HSE06 run on defect chalcopyrite cadmium thiogallate (space group No. 82) finished: calculated min. direct gap = 3.37 eV [measured: smallest direct gap 3.25 eV (thiogallate, 300 K, forbidden transition, optical)]
LDA run on Na₃ThCl₇ (space group No. 186), compare: mixture finished: volume V calculated within the local density approximation (LDA) = 23.53 Å3/atom, E_f (LDA) = -2.142 eV per atom
HSE06 run on Fr₂NaAcCl₆ (space group No. 164) finished: ΔHf = -2.25 eV per atom
r²SCAN run on TiNi6B3 (space group P63mc) finished: crystal density = 7.53 g cm⁻³, energy relative to the most stable decomposition products = 128 meV/atom, cohesive energy per atom = 5.46 eV per atom, density of states at the Fermi level = 0.35 per eV per atom
PBE run on BaNdCr2O6 (space group P4/mmm) finished: volume = 11.8 Å3/atom
HSE06 run on Ni₂PdCl₆ (space group No. 164) finished: largest atomic magnetic moment = 1.69 μB, μ0M = 0.11 T, energy gain of the FM state over the most stable alternative spin configuration = 0.0 meV per magnetic atom
PBE run on TiTa₃Nb₂Sn₂ (space group No. 25) finished: crystal density = 11.26 g cm⁻³, cohesive energy per atom = 6.37 eV per atom, density of states at the Fermi level = 1.24 per eV per atom
HSE06 run on Rb₂MgCrF₆ (space group No. 123) finished: volume = 14.5 Å3/atom
r²SCAN+U run on CoNbF₆ (space group No. 2) finished: K0 = 19 GPa
r²SCAN run on Ag₂AlCrO₄ (space group No. 166) finished: magnetization M = 0.00 μ_B/atom
r²SCAN+U run on CuMn2F6 (space group P21/c) (remark: the magnetic order is undecided) finished: largest atomic magnetic moment = 4.16 μB, μ0M = 0.00 T, energy gain of the FM state over the most stable alternative spin configuration = -54.5 meV per magnetic atom
r²SCANh run on BiO(N3) (space group P4/nmm) finished: calculated band-gap energy = 2.94 eV
r²SCAN+rVV10 run on Tl2O (space group P-3m1) finished: shear modulus μ = 13 GPa, Young's modulus = 34 GPa
PBE run on beryllium metaphosphate (BeP₂O₆) (space group No. 122) finished: magnetization M = 0.00 μ_B/atom
r²SCAN run on Y₂BiSb (space group No. 166) finished: magnetization M = 0.00 μ_B/atom
r²SCAN+U run on AlVO₃ (space group No. 148) finished: calculated min. direct gap = 1.44 eV
r²SCAN run on B₃P₃N₈ (space group No. 6) finished: K0 = 255 GPa
r²SCAN+U+rVV10 run on LaCoSc₄I₈ (space group No. 83) finished: ΔHf = -1.09 eV per atom
r²SCAN run on LaIrC (space group No. 131) finished: ΔHf = -0.56 eV per atom
PBE run on CaTa2O6 (space group P-31m) finished: crystal density = 6.72 g cm⁻³, energy relative to the most stable decomposition products = 26 meV/atom, cohesive energy per atom = 7.09 eV per atom
r²SCAN+rVV10 run on PaTcP (space group No. 194) finished: volume = 18.0 Å3/atom
r²SCAN run on UBN (space group No. 63), anion: N finished: ΔE_rxn for hydrolytic decomposition yielding NH₃ = -2.46 eV per H₂O
r²SCAN run on ThFe₂Ge₂ (space group No. 139) finished: absolute DOS spin polarization at EF = 0.0 %
r²SCAN+rVV10 run on Ag₃Au₅Se₄ (space group No. 2) finished: volume = 23.3 Å3/atom